Computed values

optB86b-vdW on r2SCAN geometries gives K migration by the vacancy mechanism in RhSi (Pnma) (on Si's site, paired with a vacancy of Si, axes b < a < c) (remark: not checked against measurements; activation energies built on it missed their lab check) a migration energy along [010] of 2.22 eV, an upper bound on the migration barrier for three-dimensional diffusion of 2.92 eV and a highest saddle-point energy for solute jumps, relative to the most stable solute–vacancy pair of 2.22 eV.
rev-vdW-DF2 predicts that an ordered monolayer of the carboxylic acid C12H24O2 (R-COOH → RCOO* + H*, R = undecyl, H* on a surface anion) on bare wurtzite ZnO(10-10) (2.98 molecules per nm², 1 per cell) (remark: this kind of calculation missed its lab check; such tilts were far too large) has a cant angle of the chains from the surface normal of 57 degrees.
r2SCAN+rVV10 gives one Br atom on free-standing graphene with a divacancy whose 4 rim atoms are replaced by N (at the transition state for passing through) a separation from the middle plane of the host sheet of 0.47 Å, a Bader net charge Q_Br of 0.67 e, a magnetic moment of Br inside the projector-augmented-wave sphere of 0.27 μB, a shortest guest–sheet Br–N distance of 1.96 Å, a maximum displacement of the membrane atoms of 0.90 Å and a distortion energy of the sheet of 1.51 eV.
r2SCAN meta-GGA gives Cl bound to the Nb vacancy in NbB2 (#191) (Cl next to 10 B and 2 Nb) (remark: the real crystal is probably full of vacancies, unlike this ideal one) a ħω_min of the three Cl normal modes (frozen host) of 33 meV, an intermediate ħω of the three localized Cl modes in a rigid host lattice of 33 meV and a ħω_max of the three Cl modes (fixed host) of 36 meV.
r2SCAN+rVV10 gives a surface N atom (bonded to 5 Ti, and to Ta of the adsorbate; 0.1 Å above the adsorbate-free surface's top heavy atom) beside the adsorbed product of the step Ta(NtBu)(NEt2)3 → Ta(NtBu)(NEt2)2* + NEt2* on bare TiN(100) (coverage 0.86 per nm²) (remark: the product may have lower forms) a length of the shortest nitrogen–titanium bond of 2.10 Å, a longest N–Ti bond length of 2.22 Å and a N–Ta(ads) bond length of 2.01 Å.
r2SCAN+rVV10 predicts that the band of the Si-H stretch of SiH bonded to three Si (2 modes per cell) beside the reacting site before the step SiH2Cl2(g) → SiHCl2* + H* (at two bonded surface atoms (bare Si and bare Si)) on Si(110) covered with hydrogen except at the reacting site (1.3 nm² cell) has an intensity-weighted mean harmonic frequency of 2138 cm-1, an anharmonic wavenumber estimated from a Morse potential of 2058 cm-1 and a vibrational wavenumber in the harmonic approximation with hydrogen exchanged for deuterium of 1537 cm-1.
RPBE//r2SCAN+rVV10 gives the reaction O-H* + Zr(NMe2)4 → O-Zr(NMe2)3* + HNMe2 (first ligand exchange) on hydroxylated monoclinic HfO2(-111), with 2.3 terminal OH, 2.3 bridging OH and 2.3 H2O per nm² (1.31 nm² cell) (remark: r2SCAN+rVV10 missed its lab check on barriers; a barrierless path may exist; other bonds change too) a ΔE‡ (from the adsorbed state) of 0.04 eV, an energy of the transition state above the separated reactants of 1.41 eV and an energy barrier of the reverse surface reaction, from adsorbed products of 0.05 eV.
r2SCAN+rVV10 with HSE06 band edges gives a Mo interstitial defect in MgZnSe2 (#115) (an ordered alloy) (remark: a lower state may be missing; such peaks were too low in GaN) an emission peak energy for radiative hole capture in charge state +1 of 1.23 eV.